Simulation summary

1. C26H32CaN2O14P2 in P-1: r²SCAN with spin–orbit coupling spin splitting of the valence band 0.00 meV, α (VB spin splitting) 0.00 eV Å, spin-splitting energy ΔE (CB) 0.00 meV, linear spin-splitting coefficient of the conduction band 0.00 eV Å
2. Y3NiRh2 in P4/mmm: r2SCAN meta-GGA shear modulus μ 36.9 GPa, E-modulus 99.2 GPa, ν 0.34, D_calc 7.47 g/cm³, bulk modulus B 106 GPa, universal anisotropy index A^U 0.01
3. CaIr2Si2 in I4/mmm: r2SCAN meta-GGA shear modulus μ 101 GPa, E-modulus 247 GPa, ν 0.23, D_calc 9.58 g/cm³, bulk modulus B 149 GPa, universal anisotropy index A^U 0.25
4. La3As2Se in P-3m1: r²SCAN+rVV10 shortest La–As distance 3.01 angstrom, shortest La–Se distance 3.12 angstrom
5. Mg2MnWO6 in P2_1/c: HSE06 hybrid DFT theoretical bandgap 2.76 eV
6. LaMgAu4In2 in R-3m: r2SCAN meta-GGA bulk resistivity times mean free path along the axis where the product is largest 24.8 ×10⁻¹⁶ Ω m²
7. SrHg2O2Cl2 in P2_1/c: r2SCAN meta-GGA E_above_hull 0.0 meV/atom, E_coh 3.06 eV/atom, D_calc 6.80 g/cm³, formation enthalpy with spin-orbit coupling -1.494 eV/atom
8. YRuGa2 in Pnma, 99Ru Mössbauer spectrum: r2SCAN meta-GGA Ru isomer shift δ (vs. Ru metal) -0.32 mm/s, Ru quadrupole coupling constant 0.39 mm/s, Vzz(Ru) 5.04 ×10²¹ V/m², quadrupole asymmetry parameter for ruthenium 0.40
9. Hf2Ta2AlC3 in P63/mmc: r2SCAN meta-GGA reflectance at 450 nm 49 %, reflectance at 550 nm 48 %, reflectance at 633 nm 56 %, reflectance at 650 nm 57 %
10. Y3WAl3Ge2 in P-62m: r2SCAN meta-GGA shear modulus μ 64.5 GPa, E-modulus 157 GPa, ν 0.22, D_calc 6.13 g/cm³, bulk modulus B 92.4 GPa, universal anisotropy index A^U 0.37
11. CaTiIr2Ge in I-4m2: r2SCAN meta-GGA magnitude of e²qQ/h at the Ti site 1.59 MHz, highest Ti NQR frequency 0.340 MHz, Vzz(Ge) 2.80 ×10²¹ V/m², quadrupole asymmetry parameter for germanium 0.00, magnitude of e²qQ/h at the Ge site 13.2 MHz, highest Ge NQR frequency 2.21 MHz
12. Rb4HgP2S8 in P-1: r²SCAN with spin–orbit coupling spin splitting of the valence band 0.00 meV, α (VB spin splitting) 0.00 eV Å, spin-splitting energy ΔE (CB) 0.00 meV, linear spin-splitting coefficient of the conduction band 0.00 eV Å
13. CsRbTl2Cl4 in P2/m: r²SCAN with spin–orbit coupling r2SCAN Eg w/ SOC 3.51 eV
14. PrNiB4 in I4/mmm: r2SCAN meta-GGA ΔHf -0.56 eV/atom
15. YBiV2O8 in I-4m2: r2SCAN meta-GGA me* in the ab plane 1.9 m_0, electron effective mass along c 1.4 m_0
16. CaLaFe2O6 in Pmn2_1: r²SCAN+U average Ca Bader charge 1.62 e, average La Bader charge 2.17 e, average Fe Bader charge 1.95 e, average O Bader charge -1.28 e